DFT results

Compound, Space group, Theory, Remark, Highest optical phonon frequency at Γ [cm^-1]
Hg4PbCdSe2Te4, C2, MACE-MPA-0+D3(BJ) (machine-learned potential), doubtful: it relaxed to a cell whose proportions differ from the given one's by over 8%; without LO-TO splitting, 192